DFT results

When the initial uptake of tricarbonyl(trimethylenemethane)ruthenium after the inhibitor thiophene (100 Pa; a layer with a one-molecule gap in each cell wherever it stays) on bare Ru(0001) versus methylated amorphous SiO2 (a model of SiOCH), with 2.8 Si-CH3 and 1.4 OH per nm² (precursor at 10 Pa) is calculated with transition-state theory on rev-vdW-DF2//r²SCAN+rVV10 (no better than guessing on published processes) (remark: this method missed its lab check on sticking probabilities; first steps on ideal surfaces, not a film's selectivity; one patch of a glass that a learned potential made; the limits are for a further step that takes 1 s or no time; the slab may have a lower form; this approach missed its lab check on selectivity; uptake on Ru(0001) is rough; uptake on SiOCH may be too low), the lower limit of log10 r<sub>uptake</sub>(Ru(0001)) − log10 r<sub>uptake</sub>(SiOCH) at 250 °C is 7.6, the lower limit of log10 r<sub>uptake</sub>(Ru(0001)) − log10 r<sub>uptake</sub>(SiOCH) at 350 °C is 6.4, the upper limit of the common logarithm of the uptake rate on Ru(0001) divided by that on SiOCH, 250 °C is 10.0 and the upper limit of the common logarithm of the uptake rate on Ru(0001) divided by that on SiOCH, 350 °C is 10.5.